Simulation summary

According to GGA-PBEsol, ZnAlPSe (R3m) (+2.4% isotropic strain within the (0001) plane) (remark: without LO-TO splitting) has a highest phonon wavenumber at q = 0 (without LO–TO splitting) of 410 cm⁻¹.
At the rVV10 level, SeS (P1) (remark: doubtful: it relaxed to a cell whose proportions differ from the given one's by over 8%) shows a cell volume per atom of 25.3 Å³/atom.
According to r²SCAN, ScSnIO6 (P312) (+1.2% isotropic strain within the (0001) plane) has a static relative permittivity of 73.2.
At the MS-PBEl level, ScLiGa2 (R-3m) shows an average DOS within approximately ±0.2 eV of the Fermi level of 0.339 states/eV per atom and an average Fermi velocity of 5.687 10⁵ m/s.
At the r²SCAN level, Sr2PtSe (R-3m) shows an orientationally averaged effective hole mass (harmonic average) of 0.353 m_0.
According to LDA, Mg3Te2S (Cc) (-1.5% biaxial strain in the (001) plane) has an elastic strain energy of 3.156 meV atom⁻¹ and a mean in-plane stress (negative in compression) of -1.185 GPa.
At the rev-vdW-DF2 level, Hf2AuB2 (Cmmm) (remark: doubtful: it includes the strain energy of another functional's geometry) shows a ΔHf of -0.82 eV/atom.
At the r²SCAN level, Fr2NaGaClF5 (I4mm) (remark: doubtful: the cell and its end members may not have kept one structure) shows a formation energy referenced to the Fm-3m phases of Fr2NaGaF6 and Fr2NaGaCl6 of 49.33 meV atom⁻¹.
According to PBEsol+DMFT, LaRhGe (P-6m2) has a largest screened d-shell local moment in the paramagnetic phase of 0.052 μB, a maximum equal-time d-shell moment of 1.184 μB and a quasiparticle mass renormalization of 1.054.
According to r²SCAN, CsBa2F5 (I4/mmm) has a ΔHf of -3.70 eV/atom.
At the r²SCAN level, NaAlS2 (R-3m) shows a cell volume per atom of 21.4 Å³/atom.
At the HSE level, Nb6CN2 (P312) shows an average DOS within approximately ±0.2 eV of the Fermi level of 0.256 states/eV per atom, a G_VRH of 150.5 GPa, a Young's modulus (Voigt–Reuss–Hill average) of 383.0 GPa, an elastic stiffness coefficient c11 of 483.2 GPa, an elastic stiffness coefficient c12 of 173.8 GPa and an elastic stiffness coefficient c13 of 179.3 GPa.
At the GGA-PBEsol level, TiGe (P63/mmc) shows a ΔHf of -0.56 eV/atom.
According to PET-OMat-S (machine-learned potential), ordered CsNa0.5Li0.5S (P-4m2) (remark: without LO-TO splitting) has a highest phonon wavenumber at q = 0 (without LO–TO splitting) of 281 cm⁻¹.
According to HSE, KMgCuS2 (P2/c) (at 1.5 GPa) has a calculated minimum vertical band gap of 3.613 eV.
According to PET-MAD-S 1.6 (machine-learned potential), CsCl-type FeSi (+3% isotropic strain within the (001) plane) has a cell volume per atom of 10.5 Å³/atom.
At the r²SCAN level, FrTl2NbS4 (I-42m) (-0.8% uniaxial strain parallel to [110]) shows a static relative permittivity of 16.0.
According to HISS, YGaH6 (R-3m) (+2% equibiaxial strain in (0001), other strain components zero) has a lowest zone-center optical phonon frequency (negative if imaginary) of -721.0 cm⁻¹.
According to HSE, Ga3PN2 (Cmc21) has a cell volume per atom of 13.9 Å³/atom.
At the GGA-PBEsol level, NaRhF6 (R-3) (-0.8% biaxial strain in the (0001) plane) shows a cell volume per atom of 15.2 Å³/atom.
At the MACE-MPA-0 (machine-learned potential) level, ScSbO4 (P21/c) (remark: without LO-TO splitting) shows a highest phonon wavenumber at q = 0 (without LO–TO splitting) of 743 cm⁻¹.
At the LDA level, TiNb5 (Cmmm) shows an average DOS within approximately ±0.2 eV of the Fermi level of 1.594 states/eV per atom.
At the r²SCAN level, ordered In0.5Ga0.5N (P-4m2) (-1% isotropic strain within the (100) plane) shows an elastic strain energy of 2.825 meV atom⁻¹ and a mean in-plane stress (negative in compression) of -3.305 GPa.
At the r²SCAN level, NiCuSb2 (P-3m1) (+2% biaxial strain in the (11-20) plane) shows a lowest zone-center optical phonon frequency (negative if imaginary) of 101.6 cm⁻¹.
At the r2SCAN+rVV10 level, TlCdFCl2 (P21/m) shows a lowest zone-center optical phonon frequency (negative if imaginary) of 36.20 cm⁻¹.
According to WC, Zr3NbAl2C2 (P3m1) has an average DOS within approximately ±0.2 eV of the Fermi level of 0.382 states/eV per atom.
At the r2SCANh level, CdHgS2 (R3m) (on the lattice of CdHgSe2) shows a calculated minimum vertical band gap of 0.803 eV.
According to TPSS, Mg3TeS2 (Cmc21) (remark: doubtful) has an orientationally averaged effective hole mass (harmonic average) of 3.047 m_0.
At the r²SCAN level, ordered Mg0.5Cd0.25Zn0.25O (I-42m) (+2.4% isotropic strain within the (001) plane) shows a cell volume per atom of 12.9 Å³/atom.
According to r²SCAN, ordered Mg0.25Cd0.5Hg0.25S (Amm2) has a crystallographic density Dx of 4.830 g/cc, an average nearest-neighbor distance ⟨dNN⟩ of 2.503 Å, a lattice constant a of 4.134 Å, a b of 8.243 Å, a cell length c of 11.66 Å and a mean distance d_avg of the 4 nearest atoms from the S site of 2.528 Å.
According to PET-OMat-S (machine-learned potential), ordered RbNa0.5Li0.5Te (P-4m2) has a lowest zone-center optical phonon frequency (negative if imaginary) of 48.51 cm⁻¹.
According to GGA-PBEsol, LaLuAg2Cu2Zn6 (Imm2) has an average DOS within approximately ±0.4 eV of the Fermi level of 0.462 states/eV per atom.